First-principles data

With HSE06 on r2SCAN geometries, we obtain for an O atom (of a hydroxyl; neighbours Zn at 1.94 Å (which has 4 O), In at 2.29 Å (5 O), In at 2.33 Å (6 O); H at 0.969 Å; 0.97 Å from the defect) at interstitial H (charge +1; as a hydroxyl; nearest metals Zn at 2.3 Å, Zn at 2.5 Å, In at 2.6 Å, In at 2.8 Å and In at 2.8 Å) in amorphous multicomponent oxide with In, Ga and Zn cations in a mole ratio of 3:1:1 (remark: such values missed their lab check; a learned potential made the glass; includes a lasting rearrangement of the glass) a C_Q (e²qQ/h) of ¹⁷O of -6.39 MHz and an EFG asymmetry parameter η of 0.70.

Calculations on an O atom (bonded to 1 Ga and 3 Zn; 2.96 Å from the defect) at interstitial H (charge -1; as H on metal; nearest metals Zn at 1.7 Å, Zn at 1.7 Å, Zn at 3.1 Å, Zn at 3.1 Å and Zn at 3.3 Å) in amorphous In-Ga-Zn oxide (In:Ga:Zn = 1:3:6) with r²SCAN (remark: such values missed their lab check; a learned potential made the glass; usually not the lowest form at this charge; the sign means little, as η is near 1) yield a C_Q (e²qQ/h) of ¹⁷O of -2.13 MHz and an EFG asymmetry parameter η of 0.93.

With LAK on r2SCAN geometries, we obtain for an O atom (bonded to 3 In and 1 Zn; 2.72 Å from the defect) at an O vacancy holding two H (charge 0; as two H on metals; the missing O was bonded to 2 In and 1 Zn; nearest metals Zn at 2.0 Å, In at 2.2 Å, In at 2.5 Å, Zn at 2.7 Å and In at 3.5 Å) in indium zinc oxide (amorphous, 5 In per 1 Zn) (remark: such values missed their lab check; a learned potential made the glass; includes a lasting rearrangement of the glass) a C_Q (e²qQ/h) of ¹⁷O of 1.94 MHz.

Calculations on an O atom (bonded to 1 Ga and 2 Zn; to 1 Ga and 3 Zn without the defect; 2.72 Å from the defect) at an O vacancy (charge 0; the missing O was bonded to 2 Ga and 2 Zn; nearest metals Ga at 1.5 Å, Ga at 1.6 Å, Zn at 2.5 Å, Zn at 2.8 Å and Zn at 3.3 Å) in amorphous In-Ga-Zn oxide (In:Ga:Zn = 1:1:4) with LAK on r2SCAN geometries (remark: such values missed their lab check; a learned potential made the glass; includes a lasting rearrangement of the glass) yield a C_Q (e²qQ/h) of ¹⁷O of 4.39 MHz.

With LAK on r2SCAN geometries, we obtain for an O atom (bonded to 3 Ga at 1.89 to 1.98 Å) in indium gallium oxide (amorphous, 1 In per 5 Ga) (no defects, quench #3) (remark: such values missed their lab check; a learned potential made the glass) a C_Q (e²qQ/h) of ¹⁷O of 4.63 MHz.

Calculations on an O atom (bonded to 2 In and 2 Zn; 3.90 Å from the defect) at interstitial H (charge +1; as a hydroxyl; nearest metals Zn at 2.4 Å, Zn at 2.4 Å, Zn at 2.6 Å, Zn at 2.6 Å and In at 2.6 Å) in indium zinc oxide (amorphous, 1 In per 3 Zn) with HSE06 on r2SCAN geometries (remark: such values missed their lab check; a learned potential made the glass) yield a C_Q (e²qQ/h) of ¹⁷O of 0.42 MHz.

With LAK on r2SCAN geometries, we obtain for an O atom (bonded to 2 Ga and 2 Zn; 3.87 Å from the defect) at an O vacancy holding two H (charge 0; as two H on metals; the missing O was bonded to 4 Zn; nearest metals Zn at 1.6 Å, Zn at 1.8 Å, Zn at 2.3 Å, Zn at 2.6 Å and Zn at 3.4 Å) in gallium zinc oxide (amorphous, 1 Ga per 2 Zn) (remark: such values missed their lab check; a learned potential made the glass) a C_Q (e²qQ/h) of ¹⁷O of -3.35 MHz.

With LAK on r2SCAN geometries, we obtain for an O atom (bonded to 4 In at 2.15 to 2.30 Å) in amorphous In-Ga-Zn oxide (In:Ga:Zn = 3:2:1) (defect-free, quenched sample 7) (remark: such values missed their lab check; a learned potential made the glass) a C_Q (e²qQ/h) of ¹⁷O of -2.32 MHz.

With HSE06 on r2SCAN geometries, we obtain for an O atom (bonded to 2 Ga and 1 Zn; 2.95 Å from the defect) at an O vacancy holding one H (charge +1; as H on metal; the missing O was bonded to 3 Ga; nearest metals Ga at 1.8 Å, Ga at 1.9 Å, Ga at 2.9 Å, Ga at 3.5 Å and Zn at 3.5 Å) in gallium zinc oxide (amorphous, 2 Ga per 1 Zn) (remark: such values missed their lab check; a learned potential made the glass) a C_Q (e²qQ/h) of ¹⁷O of 6.13 MHz.

Calculations on an O atom (bonded to 3 In and 1 Ga; 3.92 Å from the defect) at an O vacancy (charge +2; the missing O was bonded to 2 In and 1 Zn; nearest metals Zn at 1.9 Å, In at 1.9 Å, In at 2.3 Å, In at 3.1 Å and In at 3.2 Å) in amorphous multicomponent oxide with In, Ga and Zn cations in a mole ratio of 4:1:1 with HSE06 on r2SCAN geometries (remark: such values missed their lab check; a learned potential made the glass) yield a C_Q (e²qQ/h) of ¹⁷O of 1.80 MHz.

With r2SCAN with semicore states, we obtain for an O atom (bonded to 1 In and 3 Zn at 1.94 to 2.13 Å) in amorphous multicomponent oxide with In, Ga and Zn cations in a mole ratio of 2:1:3 (no defects, quench #6) (remark: such values missed their lab check; a learned potential made the glass) a C_Q (e²qQ/h) of ¹⁷O of 1.50 MHz.

Calculations on an O atom (bonded to 3 In; 3.60 Å from the defect) at an O vacancy (charge 0; the missing O was bonded to 3 In and 1 Zn; nearest metals Zn at 1.6 Å, In at 2.0 Å, In at 2.0 Å, In at 2.9 Å and In at 3.1 Å) in amorphous In-Zn oxide (In:Zn = 1:1) with r²SCAN (remark: such values missed their lab check; a learned potential made the glass) yield a C_Q (e²qQ/h) of ¹⁷O of 4.47 MHz and an EFG asymmetry parameter η of 0.33.

Calculations on an O atom (bonded to 2 In and 1 Ga; 3.20 Å from the defect) at an O vacancy (charge +2; the missing O was bonded to 1 In and 2 Ga; nearest metals Ga at 2.1 Å, Ga at 2.2 Å, In at 2.9 Å, In at 3.3 Å and Ga at 3.4 Å) in indium gallium oxide (amorphous, 1 In per 2 Ga) with r²SCAN (remark: such values missed their lab check; a learned potential made the glass) yield a C_Q (e²qQ/h) of ¹⁷O of 4.94 MHz and an EFG asymmetry parameter η of 0.13.

Calculations on an O atom (bonded to 2 In and 2 Zn; 3.29 Å from the defect) at an O vacancy (charge 0; the missing O was bonded to 2 In and 2 Zn; nearest metals In at 1.6 Å, In at 1.9 Å, Zn at 2.3 Å, Zn at 2.7 Å and Zn at 2.9 Å) in amorphous multicomponent oxide with In, Ga and Zn cations in a mole ratio of 5:1:6 with r²SCAN (remark: such values missed their lab check; a learned potential made the glass) yield a C_Q (e²qQ/h) of ¹⁷O of -2.08 MHz and an EFG asymmetry parameter η of 0.36.

With HSE06 on r2SCAN geometries, we obtain for an O atom (bonded to 2 In and 2 Zn; 3.18 Å from the defect) at an O vacancy holding two H (charge +2; as one H on metal and a hydroxyl; the missing O was bonded to 2 In and 2 Zn; nearest metals Zn at 2.2 Å, In at 2.2 Å, Zn at 2.3 Å, In at 2.6 Å and In at 2.9 Å) in indium zinc oxide (amorphous, 2 In per 1 Zn) (remark: such values missed their lab check; a learned potential made the glass; includes a lasting rearrangement of the glass) a C_Q (e²qQ/h) of ¹⁷O of 1.42 MHz.

With r2SCAN with semicore states, we obtain for an O atom (bonded to 1 In and 3 Zn at 1.91 to 2.18 Å) in indium zinc oxide (amorphous, 1 In per 5 Zn) (no defects, quench #4) (remark: such values missed their lab check; a learned potential made the glass) a C_Q (e²qQ/h) of ¹⁷O of 2.06 MHz.

Calculations on an O atom (bonded to 1 In and 2 Ga; 3.82 Å from the defect) at interstitial H (charge -1; as H on metal; nearest metals Ga at 1.9 Å, Ga at 2.0 Å, In at 2.0 Å, Zn at 2.6 Å and In at 3.3 Å) in amorphous multicomponent oxide with In, Ga and Zn cations in a mole ratio of 2:3:1 with LAK on r2SCAN geometries (remark: such values missed their lab check; a learned potential made the glass; usually not the lowest form at this charge) yield a C_Q (e²qQ/h) of ¹⁷O of 3.66 MHz.

With HSE06 on r2SCAN geometries, we obtain for an O atom (bonded to 2 In and 2 Ga; 3.01 Å from the defect) at interstitial H (charge -1; as a hydroxyl; nearest metals Ga at 2.4 Å, In at 2.5 Å, In at 2.7 Å, In at 2.7 Å and In at 2.8 Å) in indium gallium oxide (amorphous, 2 In per 1 Ga) (remark: such values missed their lab check; a learned potential made the glass; metals trap two of the electrons, and in HSE06 such forms are almost never as stable as charge +1) a C_Q (e²qQ/h) of ¹⁷O of 2.50 MHz.

With HSE06 on r2SCAN geometries, we obtain for an O atom (of a hydroxyl; neighbours Ga at 1.92 Å (which has 4 O), Ga at 1.95 Å (4 O); H at 0.974 Å; 0.97 Å from the defect) at an O vacancy holding two H (charge +2; as one H on metal and a hydroxyl; the missing O was bonded to 2 Ga and 1 Zn; nearest metals Ga at 1.9 Å, Ga at 1.9 Å, Ga at 3.5 Å, Zn at 3.8 Å and Ga at 3.8 Å) in gallium zinc oxide (amorphous, 1 Ga per 1 Zn) (remark: such values missed their lab check; a learned potential made the glass; includes a lasting rearrangement of the glass; the sign means little, as η is near 1) a C_Q (e²qQ/h) of ¹⁷O of 7.52 MHz and an EFG asymmetry parameter η of 0.80.

With r²SCAN, we obtain for an O atom (neighbours Zn at 1.94 Å (which has 4 O), Zn at 2.03 Å (3 O), In at 2.11 Å (5 O), Zn at 2.22 Å (5 O); 3.25 Å from the defect) at an O vacancy (charge 0; the missing O was bonded to 3 In and 2 Zn; nearest metals Zn at 1.6 Å, In at 1.9 Å, In at 2.4 Å, Zn at 2.4 Å and In at 2.7 Å) in indium zinc oxide (amorphous, 1 In per 2 Zn) (remark: such values missed their lab check; a learned potential made the glass; includes a lasting rearrangement of the glass) a C_Q (e²qQ/h) of ¹⁷O of -2.38 MHz and an EFG asymmetry parameter η of 0.75.

Calculations on an O atom (bonded to 4 Zn at 1.95 to 2.14 Å) in amorphous Ga-Zn oxide (Ga:Zn = 1:5) (defect-free, quenched sample 5) with r2SCAN with semicore states (remark: such values missed their lab check; a learned potential made the glass) yield a C_Q (e²qQ/h) of ¹⁷O of 1.58 MHz.

Calculations on an O atom (bonded to 2 In and 1 Ga; 2.70 Å from the defect) at an O vacancy holding one H (charge +1; as H on metal; the missing O was bonded to 1 In and 2 Ga; nearest metals Ga at 1.9 Å, In at 2.3 Å, Ga at 2.8 Å, In at 3.5 Å and In at 3.6 Å) in amorphous In-Ga oxide (In:Ga = 1:1) with LAK on r2SCAN geometries (remark: such values missed their lab check; a learned potential made the glass) yield a C_Q (e²qQ/h) of ¹⁷O of 5.33 MHz.

With LAK on r2SCAN geometries, we obtain for an O atom (bonded to 3 Ga; 3.48 Å from the defect) at an O vacancy (charge +2; the missing O was bonded to 1 In, 1 Ga and 1 Zn; nearest metals Ga at 1.9 Å, Zn at 2.1 Å, In at 3.0 Å, In at 3.1 Å and In at 3.4 Å) in amorphous In-Ga-Zn oxide (In:Ga:Zn = 1:2:1) (remark: such values missed their lab check; a learned potential made the glass; the structure isn't a minimum in HSE06; includes a lasting rearrangement of the glass) a C_Q (e²qQ/h) of ¹⁷O of 4.33 MHz.

Calculations on an O atom (bonded to 2 Ga and 1 Zn at 1.83 to 2.00 Å) in amorphous multicomponent oxide with In, Ga and Zn cations in a mole ratio of 1:3:2 (no defects, quench #8) with r2SCAN with semicore states (remark: such values missed their lab check; a learned potential made the glass) yield a C_Q (e²qQ/h) of ¹⁷O of -4.26 MHz.

Calculations on an O atom (bonded to 4 In; 3.57 Å from the defect) at an O vacancy holding one H (charge +1; as H on metal; the missing O was bonded to 4 In; nearest metals In at 2.2 Å, In at 2.3 Å, In at 2.3 Å, In at 2.4 Å and In at 3.6 Å) in amorphous In-Ga oxide (In:Ga = 3:1) with r²SCAN (remark: such values missed their lab check; a learned potential made the glass) yield a C_Q (e²qQ/h) of ¹⁷O of 2.28 MHz and an EFG asymmetry parameter η of 0.89.

With r²SCAN, we obtain for an O atom (bonded to 2 Ga and 1 Zn; 3.84 Å from the defect) (the lower in coupling of 2 such) at interstitial H (charge +1; as a hydroxyl; nearest metals Ga at 2.4 Å, Ga at 2.5 Å, Ga at 2.9 Å, Ga at 3.0 Å and Ga at 3.0 Å) in gallium zinc oxide (amorphous, 5 Ga per 1 Zn) (remark: such values missed their lab check; a learned potential made the glass) a C_Q (e²qQ/h) of ¹⁷O of 4.03 MHz and an EFG asymmetry parameter η of 0.22.

Calculations on an O atom (neighbours Ga at 1.86 Å (which has 5 O), Zn at 1.89 Å (5 O), Zn at 1.90 Å (4 O); 3.94 Å from the defect) at an O vacancy (charge +2; the missing O was bonded to 3 In and 1 Zn; nearest metals Zn at 2.0 Å, In at 2.2 Å, In at 2.6 Å, Zn at 2.8 Å and In at 3.2 Å) in amorphous In-Ga-Zn oxide (In:Ga:Zn = 2:1:2) with HSE06 on r2SCAN geometries (remark: such values missed their lab check; a learned potential made the glass) yield a C_Q (e²qQ/h) of ¹⁷O of 4.68 MHz and an EFG asymmetry parameter η of 0.32.

With LAK on r2SCAN geometries, we obtain for an O atom (bonded to 2 In, 1 Ga and 1 Zn; 3.97 Å from the defect) at interstitial H (charge -1; as a hydroxyl; nearest metals Zn at 2.4 Å, In at 2.7 Å, In at 2.8 Å, In at 2.8 Å and Ga at 3.4 Å) in amorphous multicomponent oxide with In, Ga and Zn cations in a mole ratio of 4:2:3 (remark: such values missed their lab check; a learned potential made the glass; it may ionize in a larger cell; metals trap two of the electrons, and in HSE06 such forms are almost never as stable as charge +1; includes a lasting rearrangement of the glass) a C_Q (e²qQ/h) of ¹⁷O of -3.06 MHz.

With HSE06 on r2SCAN geometries, we obtain for an O atom (bonded to 3 In; 2.18 Å from the defect) at interstitial H (charge -1; as a hydroxyl; nearest metals In at 2.6 Å, In at 2.7 Å, In at 2.7 Å, In at 2.9 Å and In at 3.5 Å) in amorphous form of In2O3 (remark: such values missed their lab check; a learned potential made the glass; it may ionize in a larger cell; metals trap two of the electrons, and in HSE06 such forms are almost never as stable as charge +1; includes a lasting rearrangement of the glass) a C_Q (e²qQ/h) of ¹⁷O of 4.77 MHz.

With r²SCAN, we obtain for an O atom (bonded to 1 In, 1 Ga and 1 Zn; 2.15 Å from the defect) at interstitial H (charge -1; as a hydroxyl; nearest metals Ga at 2.6 Å, Ga at 2.7 Å, In at 2.9 Å, Ga at 3.0 Å and Ga at 3.4 Å) in amorphous form of InGaZnO4 (remark: such values missed their lab check; a learned potential made the glass; metals trap two of the electrons, and in HSE06 such forms are almost never as stable as charge +1; includes a lasting rearrangement of the glass; the sign means little, as η is near 1) a C_Q (e²qQ/h) of ¹⁷O of -5.48 MHz and an EFG asymmetry parameter η of 0.91.

With HSE06 on r2SCAN geometries, we obtain for an O atom (of a hydroxyl; neighbours Zn at 2.01 Å (which has 4 O), Zn at 2.02 Å (4 O), Zn at 2.03 Å (3 O); H at 0.987 Å; 0.99 Å from the defect) at interstitial H (charge -1; as a hydroxyl; nearest metals Zn at 2.4 Å, Zn at 2.4 Å, Zn at 2.5 Å, Zn at 2.8 Å and In at 2.9 Å) in amorphous In-Ga-Zn oxide (In:Ga:Zn = 1:1:2) (remark: such values missed their lab check; a learned potential made the glass; it may ionize in a larger cell; metals trap two of the electrons, and in HSE06 such forms are almost never as stable as charge +1; includes a lasting rearrangement of the glass) a C_Q (e²qQ/h) of ¹⁷O of -5.36 MHz and an EFG asymmetry parameter η of 0.17.

Calculations on an O atom (bonded to 1 In, 2 Ga and 1 Zn; 3.91 Å from the defect) at an O vacancy holding two H (charge 0; as two H on metals; the missing O was bonded to 1 In, 1 Ga and 1 Zn; nearest metals Ga at 1.7 Å, Zn at 2.1 Å, In at 2.3 Å, Ga at 3.3 Å and Ga at 3.7 Å) in amorphous multicomponent oxide with In, Ga and Zn cations in a mole ratio of 1:4:1 with HSE06 on r2SCAN geometries (remark: such values missed their lab check; a learned potential made the glass) yield a C_Q (e²qQ/h) of ¹⁷O of 4.00 MHz.